Computed values

| crystal | space group | case | theory | E_vac − E_VBM [eV] |
|---|---|---|---|---|
| Sc4BBr3Cl2 | C2/m | (010) surface, 3.6 Å film | r²SCAN+SOC | 3.11 |
| NbEuNaKO5 | No. 129 | (100) facet, 8.5 Å thin film | HSEsol | 5.24 |
| BNbO4 | No. 216 | (110) facet, 8.1 Å thin film | LDA | 6.04 |
| SnGe2 | No. 12 | (100) facet, 9.0-Å-thick slab passivated with hydrogen | rMS-RPBEl | 4.71 |